Calculated properties

[DFT (PBEsol)] NbCoNiAl in P42/mmc: average DOS within approximately ±0.4 eV of the Fermi level = 0.741 states/eV per atom, spin polarization near EF = -9.59 %, energy difference ΔE with respect to the F-43m ordered configuration = -13.93 meV atom⁻¹
[r2SCAN meta-GGA] VMnPt4Al2 in P4mm, +2.25% shear strain between [100] and [001]: average DOS within approximately ±0.4 eV of the Fermi level = 0.386 states/eV per atom, highest spin moment of any atom = 3.911 Bohr magnetons
[LAK] tetragonal Sc2Ca3O7 in I4/mmm, on the lattice of Ba3Sc2O7 (remark: doubtful: the average over energy may be far from the value at the Fermi level itself, and can even change the other way): average DOS within approximately ±0.4 eV of the Fermi level = 0.957 states/eV per atom
[r2SCAN+D3(BJ)] orthorhombic ReMo3S6Te2 in Imm2: average DOS within approximately ±0.4 eV of the Fermi level = 0.278 states/eV per atom
[DFT (PBEsol)] orthorhombic CuAg2AsS4 in Ama2: average DOS within approximately ±0.4 eV of the Fermi level = 0.506 states/eV per atom, energy difference ΔE with respect to the I-4 ordered configuration = 79.79 meV atom⁻¹
[HSE06 hybrid DFT] Pb7SiC4 in P3m1: average DOS within approximately ±0.4 eV of the Fermi level = 0.256 states/eV per atom
[BEEF-vdW] rhombohedral Co7Mo2Nb4 in R3m, +3.6% biaxial strain in the (0001) plane: average DOS within approximately ±0.4 eV of the Fermi level = 1.263 states/eV per atom, spin polarization near EF = -9.76 %, highest spin moment of any atom = 1.453 Bohr magnetons
[DFT-LDA] MnRhO4 in P21: average DOS within approximately ±0.4 eV of the Fermi level = 0.557 states/eV per atom, spin polarization near EF = 31.05 %, highest spin moment of any atom = 2.546 Bohr magnetons
[r2SCAN meta-GGA] orthorhombic Ni5Au6 in Immm: average DOS within approximately ±0.4 eV of the Fermi level = 0.986 states/eV per atom, spin polarization near EF = -61.89 %, highest spin moment of any atom = 0.662 Bohr magnetons
[rev-vdW-DF2] hexagonal TaTe2 (tantalum(IV) telluride) in P63/mmc: average DOS within approximately ±0.4 eV of the Fermi level = 0.620 states/eV per atom
[r2SCAN-L] VPt2S2Se4 in P3m1, no spin: average DOS within approximately ±0.4 eV of the Fermi level = 0.421 states/eV per atom
[r2SCAN+D3(BJ)] 4Hc-TaSe2 in P63mc: average DOS within approximately ±0.4 eV of the Fermi level = 0.638 states/eV per atom